Calculated properties

* the aqueous cleavage of the Ge-O bond of Ge(OH)3-OGe(OH)3 (a cluster model of GeO2) by water (helped by NH3), 3 further explicit waters, etchant at 1 mol/L, associative path: ωB97M-V/SMD//B3LYP-D4 (remark: this method missed its lab check) gas-phase electronic part of the Gibbs energy barrier at 25 °C -56.4 kJ/mol, continuum solvation part of the Gibbs energy barrier at 25 °C 0.8 kJ/mol, zero-point part of the Gibbs energy barrier at 25 °C 20.4 kJ/mol, thermal enthalpy part of the Gibbs energy barrier at 25 °C -8.3 kJ/mol, entropic (-TΔS) part of the Gibbs energy barrier at 25 °C 75.9 kJ/mol